crystal, space group, case, method, result
HfZrPtAu, "P4mm, #99", -, r2SCAN+SOC, density of states within about 0.4 eV of the Fermi energy 0.702 states/eV per atom; formation energy referenced to the P4mm phases of HfZrAu2 and HfZrPt2 18.44 meV/atom
Fe2Al3, "I4/mmm, #139", "neutral Al-on-Fe antisite (Al_Fe), 25-atom cell", TPSS, density of states within about 0.4 eV of the Fermi energy 0.515 states/eV per atom; net spin magnetic moment per cell 0.009 μB; maximum site-projected spin moment 0.003 μB
ordered Cd0.75Hg0.25S, "Pm-3m, #221", -, GGA-PBEsol, density of states within about 0.4 eV of the Fermi energy 0.165 states/eV per atom
ScTaFe4, "F-43m, #216", "neutral Sc vacancy (V_Sc), 24-atom cell", r²SCAN, density of states within about 0.4 eV of the Fermi energy 0.559 states/eV per atom; spin polarization around the Fermi energy -6.83 %; net spin magnetic moment per cell 28.15 μB; maximum site-projected spin moment 2.551 μB
Hf2TaS5Te, "P3m1, #156", "Cl-for-S substitution (Cl_S) (site 4 of 5), 1 in 20", rev-vdW-DF2, density of states within about 0.4 eV of the Fermi energy 0.401 states/eV per atom
AuCu2Mg, F222, -, DFT-LDA, density of states within about 0.4 eV of the Fermi energy 0.299 states/eV per atom
Sr2Pd3AsP2, "Immm, #71", "neutral Pd vacancy (V_Pd) (site 2 of 4), 32-atom cell", rev-vdW-DF2, density of states within about 0.4 eV of the Fermi energy 0.361 states/eV per atom
BaPtSi3, I4mm, "Au substituting for Pt, 1 in 5", MN15-L, density of states within about 0.4 eV of the Fermi energy 0.312 states/eV per atom
MnGa4, "R-3m, #166", "As-for-Mn substitution (As_Mn), 1 in 6", HISS, density of states within about 0.4 eV of the Fermi energy 0.280 states/eV per atom; spin polarization around the Fermi energy -0.44 %; net spin magnetic moment per cell 3 μB; maximum site-projected spin moment 3.334 μB
TiWMn4, "F-43m, #216", -, GGA-PBEsol, density of states within about 0.4 eV of the Fermi energy 1.420 states/eV per atom
Ba2PdAu6Si, "R-3m, #166", "neutral Ba vacancy (V_Ba), 30-atom cell", GGA-PBEsol, density of states within about 0.4 eV of the Fermi energy 0.345 states/eV per atom
CdSn2Te3, "I4/mmm, #139", -, BEEF-vdW, density of states within about 0.4 eV of the Fermi energy 0.221 states/eV per atom
Nb6RuIn, Pm-3, "Ir substituting for Ru, 1 in 4", r²SCAN, density of states within about 0.4 eV of the Fermi energy 0.761 states/eV per atom
LaSc2Zn, "P4/mmm, #123", "neutral La-on-Sc antisite (La_Sc), 32-atom cell", GGA-PBEsol, density of states within about 0.4 eV of the Fermi energy 1.165 states/eV per atom
NiAlSn, "F-43m, #216", "neutral Ni vacancy (V_Ni), 24-atom cell", r²SCAN, density of states within about 0.4 eV of the Fermi energy 0.329 states/eV per atom
W2V2S5Se3, P3m1, -, rev-vdW-DF2, density of states within about 0.4 eV of the Fermi energy 0.284 states/eV per atom; spin polarization around the Fermi energy -21.48 %; maximum site-projected spin moment 0.781 μB